decomposition of adsorbed Ti(CH3CH(CH3)OH)(NH2) to adsorbed Ti(NH2) and CH3CH(CH3)OH species on the N/Ti-terminated (100) surface of TiN by rev-vdW-DF2 (remark: this method puts whole depositions too far uphill) -> reaction energy (each species adsorbed separately) 0.30 eV
reaction Al(N(CH3)2)I* → Al(N(CH3)2)* + I* on Al/Cu-terminated θ-CuAl2(101) by r²SCAN+rVV10//rev-vdW-DF2 (remark: this method puts whole depositions too far uphill) -> reaction energy (each species adsorbed separately) -0.13 eV
(110)-oriented GaP with a clean surface, etch step (*Br)2(*PH)GaBr → the surface without it + GaBr3(g) (GaBr3 leaving; once the site has reacted with 3 HBr), 1.25 nm² supercell by r²SCAN+rVV10 (remark: not checked against measurements) -> reaction energy (to the separated products) 1.59 eV
the reaction CH3CHOH* → CH3COH* + H* on Pt(111) by optB88-vdW//rev-vdW-DF2 (remark: not checked against measurements) -> reaction energy (each species adsorbed separately) -0.29 eV
the reaction Si2H6* → SiH3SiH2* + H* on Si-terminated HfSi(210) (axes b < c < a) by optB88-vdW//rev-vdW-DF2 (remark: not checked against measurements; an adsorbate has partly split) -> reaction energy (each species adsorbed separately) -0.16 eV
RhO2* → RhO* + O* on Rh(100) by RPBE//rev-vdW-DF2 (remark: this method puts whole depositions too far uphill) -> reaction energy (each species adsorbed separately) 0.12 eV
reaction HI* → H* + I* on Ir(111) precovered with 1.9 hfac per nm², 1.61 nm² cell, hfac: hexafluoroacetylacetonate by optB88-vdW//rev-vdW-DF2 (remark: not checked against measurements) -> reaction energy (each species adsorbed separately) -1.50 eV
fragmentation of adsorbed SiHCH3 into CH3 and SiH adspecies on Si-terminated Mo5Si3(110) by rev-vdW-DF2 (remark: not checked against measurements) -> reaction energy (each species adsorbed separately) 0.24 eV
Y2O3 (amorphous), reaction Y-O + HCl → Y-Cl + H-O of one molecule with one Y-O bond, one representative bond of length 2.23 Å between the attacked Y (bound to 6 O) and the departing O (bound to 4 Y, at 104°, 110° and 115° to the bond) by r²SCAN+rVV10 (remark: this method missed its lab check on reaction energies; a learned potential made the glass; other bonds change too; the search is unsure in glasses with a metal; the molecule falls apart with no barrier; the attacked bond doesn't fully break; counted from a lower form of the glass) -> reaction energy (from the free gas and the empty glass, negative if favourable) -0.61 eV
InGaZnO4 (amorphous), reaction Ga-O + HCl → Ga-Cl + H-O of one molecule with one Ga-O bond, one representative 1.92 Å bond, the attacked gallium having 5 O neighbours and the leaving O having 1 Ga, 2 Zn and 1 In neighbours at 102°, 105° and 109° from the bond by r²SCAN+rVV10 (remark: this method missed its lab check on reaction energies; a learned potential made the glass; other bonds change too; the search is unsure in glasses with a metal; the molecule falls apart with no barrier; the attacked bond doesn't fully break; includes a lasting rearrangement of the glass) -> reaction energy (from the free gas and the empty glass, negative if favourable) 0.95 eV
H-terminated Ge(111) with one H per top-layer Ge atom, etch step (*Ge)2GeBr2 + Br2(g) → (*Ge)GeBr3 + *GeBr (Br2 breaking the Ge-Ge back bond; once the site has reacted with 1 HBr), 1.25 nm² supercell by HSE06-D3(BJ)//r²SCAN+rVV10 (remark: not checked against measurements; a ligand bridges two atoms, which the equation doesn't show; other bonds change too) -> reaction energy (from the separated reactants to the product) -0.22 eV
bare bixbyite In2O3(111), ligand transfer O* + MoF6 → O-MoF5* + F*, which hands F to a top In atom (originally bonded to 5 O), 1.78 nm² cell by rev-vdW-DF2//r²SCAN+rVV10 (remark: not checked against measurements; a halogen has also taken the site of a surface O) -> reaction energy (from the separated reactants to the product, at the best site found) -2.80 eV
unpassivated W(110) surface, reaction ZnEt* → Zn* + Et* (further dissociation; following ZnEt2 → ZnEt* + Et*; the grafted Zn is bonded to three W of the surface), 1.13 nm² supercell by rev-vdW-DF2//r²SCAN+rVV10 (remark: not checked against measurements) -> reaction energy -0.03 eV, reaction energy (to the product, at the best site found) -0.55 eV
the reaction Ta(CH3)2(NH2)Cl2* → Ta(CH3)2(NH)Cl2* + H* on N-terminated ε-TaN(10-11) by optB88-vdW//rev-vdW-DF2 (remark: this method puts whole depositions too far uphill; a bond is so stretched that an adsorbate may be little more than its pieces) -> reaction energy (each species adsorbed separately) -0.93 eV
silanol-terminated SiO2(101) in the α-cristobalite structure, α_OH = 4.9 OH/nm² (single silanols only), reaction O-SiH2(NEt2)* + OH → O-SiH2(OH)* + NEt2 (ligand's substitution by a radical; following O-H* + SiH2(NEt2)2 → O-SiH2(NEt2)* + HNEt2; the grafted Si is bonded to one O of the surface), 1.63 nm² supercell by RPBE//r²SCAN+rVV10 (remark: not checked against measurements) -> reaction energy (from the separated reactants to the separated products) -1.90 eV, reaction energy (from the separated reactants to the separated products, at the best site found) -2.08 eV, reaction energy (from the separated reactants to the adsorbed products, before desorption) -1.90 eV, desorption energy of the gaseous product 0.00 eV
LaAlO3 (amorphous), reaction Al-O + HCl → Al-Cl + H-O of one molecule with one Al-O bond, for cleavage of one typical Al–O bond of length 1.79 Å, Al center bound to 4 O, departing O bound to 2 Al and 1 La, angles at O of 93° and 126° to the bond by rev-vdW-DF2 on r²SCAN+rVV10 geometries (remark: the same calculation in r2SCAN+rVV10 missed its lab check on reaction energies; a learned potential made the glass; other bonds change too; the search is unsure in glasses with a metal; the molecule falls apart with no barrier; the attacked bond doesn't fully break) -> reaction energy (from the free gas and the empty glass, negative if favourable) 0.81 eV
Cl-covered Si0.5Ge0.5(100) surface (2×1, 1 Cl on each dimer atom), etch step (*Ge)GeCl3 + *Si-Cl → *Ge-*Si + GeCl4(g), where the two that stay were already bonded before the step (GeCl4 leaving, with a neighbour's Cl; once the site has reacted with 2 HCl), cleaving the 2.49 Å bond of the Ge initially bound to Cl (2.15, 2.15, 2.16 Å) and a second Ge (2.49 Å), 1.22 nm² slab cell by RPBE//r²SCAN+rVV10 (remark: not checked against measurements; includes the strain of a crowded layer; one random arrangement of the alloy) -> reaction energy (to the separated products, at the best site found) -0.39 eV
one-layer MoS2, etch step O3(g) → O (on 1 S) + O2 (near the surface, with no covalent bond to it) (O3 breaking its O-O bond), 1.40 nm² supercell by RPBE//r²SCAN+rVV10 (remark: not checked against measurements; its electronic state is in doubt) -> reaction energy (from the separated reactants to the product) -1.70 eV
SiHCl3(ads) → SiHCl2(ads) + Cl(ads) on Si-terminated tetragonal MoSi2(112), (CH3)3CN-precovered at 2.4 nm⁻², supercell area of 1.65 nm² by RPBE//rev-vdW-DF2 (remark: not checked against measurements; the layer rearranges into a higher form than its reference, and a lower one may exist) -> reaction energy (each species adsorbed separately) 0.11 eV
Ti(CH3CH(CH3)O)4* → Ti(CH3CH(CH3)O)3* + CH3CH(CH3)O* on the Si/Ti-terminated Ti5Si3(0001) surface by r²SCAN+rVV10//rev-vdW-DF2 (remark: this method puts whole depositions too far uphill; run without spin, with rev-vdW-DF2's change with spin added; the program warned about an electronic state) -> reaction energy (each species adsorbed separately) -1.68 eV
amorphous Si2N2O surface with 1.7 NH2/nm², 3.4 OH/nm² and 3.4 NH/nm², etch step (*N)(*O)2Si(OH) + H2O(g) → (*O)2Si(OH)2 + *NH (H2O breaking the Si-N back bond, with a neighbouring group of the surface as the proton's relay), four-coordinate Si site, Si-O = 1.62/1.63/1.63 Å and Si-N = 1.71 Å in the initial state, 1.71 Å bond dissociates, 1.18 nm² periodic cell by rev-vdW-DF2//r²SCAN+rVV10 (remark: not checked against measurements; its edge-sharing tetrahedra may be unusually reactive; one patch of a glass that a learned potential made; one site of one small amorphous model; the surface is metastable, as it has a lower form) -> reaction energy (from the separated reactants to the product) -0.25 eV
*CH3 → *CH2 + *H on Ni2Al3(10-11) (Al-terminated) by RPBE//rev-vdW-DF2 (remark: not checked against measurements) -> reaction energy (each species adsorbed separately) 0.02 eV
β-Si3N4(0001) with 6.0 F and 6.0 NH per nm², etch step (*N)2SiF2 + HCl(g) → (*N)SiClF2 + *NH (HCl breaking the Si-N back bond; once the site has reacted with 1 HF; the site also has a dative bond to *NH2), 1.50 nm² cell by RPBE//r²SCAN+rVV10 (remark: not checked against measurements; other bonds change too) -> reaction energy (from the separated reactants to the product) -1.06 eV, reaction energy (from the separated reactants to the product, at the best site found) -0.98 eV
NiCl2* + H* → NiCl* + HCl* over the Ni/Si-terminated (111) face of NiSi at an initial H coverage of 2.6 nm⁻², supercell area of 1.16 nm² by r²SCAN+rVV10//rev-vdW-DF2 (remark: this method puts whole depositions too far uphill; the layer rearranges into a higher form than its reference, and a lower one may exist; it may split as it lands) -> reaction energy (each species adsorbed separately) 1.19 eV
Si(110) surface with each topmost Si atom bonded to one H atom, etch step (*Si)(*SiH)Si(OH)2 + H2O(g) + NH3(g) → (*Si)Si(OH)3 + *SiH2 + NH3(g) (H2O breaking the Si-Si chain bond, with NH3 as the proton's relay; once the site has reacted with 1 H2O), cell area 1.25 nm² by RPBE//r²SCAN+rVV10 (remark: not checked against measurements; other bonds change too) -> reaction energy (from the separated reactants to the separated products) 0.44 eV, reaction energy (from the separated reactants to the adsorbed products, before desorption) 0.53 eV, desorption energy of the gaseous product -0.09 eV
N2O* dissociation to N2* + O* on CO/Mo(110) with 10.7 CO species/nm², supercell area of 1.12 nm² by rev-vdW-DF2 (remark: not checked against measurements; an adsorbed state may be short-lived; the layer rearranges into a higher form than its reference, and a lower one may exist) -> reaction energy (each species adsorbed separately) -2.59 eV
the reaction HfH(NH2)F* → HfH(NH2)* + F* on Hf/N-terminated HfN(100) by RPBE//rev-vdW-DF2 (remark: this method puts whole depositions too far uphill) -> reaction energy (each species adsorbed separately) 0.17 eV
hydroxylated m-ZrO2(-111) surface bearing 2.3 terminal and 2.3 bridging OH plus 2.3 H2O per nm², reaction O-H* + ZnEt2 → O-ZnEt* + C2H6 (first ligand exchange), 1.33 nm² supercell by rev-vdW-DF2//r²SCAN+rVV10 (remark: not checked against measurements; other bonds change too) -> reaction energy (from the separated reactants to the separated products) -1.05 eV, reaction energy (from the separated reactants to the adsorbed products, before desorption) -1.28 eV, desorption energy of the gaseous product 0.22 eV
HCOOH* → CHOH* + O* on ethylbenzene-precovered Ru(10-15) (1.8 molecules/nm²), 1.69 nm² cell, PhEt: ethylbenzene by RPBE//rev-vdW-DF2 (remark: not checked against measurements; an adsorbed state may be short-lived) -> reaction energy (each species adsorbed separately) -0.81 eV
adsorbate-free 4H-SiC(11-20), etch step SF4(g) → F (on 1 Si) + SF3 (on 1 C) (SF4 breaking its S-F bond), 1.07 nm² supercell by r²SCAN+rVV10 (remark: not checked against measurements) -> reaction energy (from the separated reactants to the product) -2.84 eV
AlH2(CH3)* dissociating to AlH(CH3)* + H* on Al/Cu-terminated η2-CuAl(001) (b < c < a) by RPBE//rev-vdW-DF2 (remark: this method puts whole depositions too far uphill) -> reaction energy (each species adsorbed separately) 0.14 eV
RuAl(110), Al/Ru-terminated: cyclo[C(CC)CHCHCHCH]* → cyclo[C(CC)CCHCHCH]* + H* by rev-vdW-DF2 (remark: not checked against measurements) -> reaction energy (each species adsorbed separately) 0.00 eV